HSE06 (relaxed in HSE06) predicts that a single F-for-O substitution in an amorphous oxide with cation composition In:Ga:Zn = 2:1:2 (parent site O, CN = 3: Ga (1.80 Å), Zn (1.96 Å), In (2.10 Å)) (remark: a learned potential made the glass; not checked against measurements; one site in one model) has a Fermi level, counted upwards from the conduction band minimum, at which the ion takes two electrons and parts into a neutral O vacancy and a distant ion (charge +1) of 0.25 eV. RPBE//r²SCAN+rVV10 gives the reaction O-H* + Ni(iPr-amd)2 → O-Ni(iPr-amd)* + HiPr-amd (first ligand exchange; iPr-amd = N,N'-diisopropylacetamidinato) on hydroxylated monoclinic HfO$_2$(-111) with 2.3 terminal and 2.3 bridging OH/nm² (1.31 nm² slab cell) (remark: not checked against measurements; crowded by its periodic images) a pre-reaction adsorption energy, negative when bound of 1.75 eV. optB88-vdW//rev-vdW-DF2 predicts that atomic H on PF$_3$-precovered Mo(110) (3.6 PF$_3$/nm²) (simulation cell of 1.12 nm² in the surface plane) (remark: the same calculation in rev-vdW-DF2 missed its lab check on clean surfaces) has a formation energy w.r.t. H$_2$ gas of -0.64 eV and a coverage-induced change in adsorption energy from the clean surface (positive if weaker) of 0.03 eV. binary-encounter-Bethe (BEB) theory on G0W0 levels//ωB97X-D3(BJ) gives gaseous YCl2(NHMe) (name: dichloro(methylamido)yttrium) (remark: not checked against measurements) an electron-impact total ionization cross section (TICS) at 70 eV of 17.3 Å², an electron-impact total ionization cross section (TICS) at 100 eV of 16.6 Å², an electron-impact total ionization cross section (TICS) at 200 eV of 12.9 Å², an electron-impact total ionization cross section (TICS) at 500 eV of 7.44 Å² and an electron-impact total ionization cross section (TICS) at 1000 eV of 4.47 Å².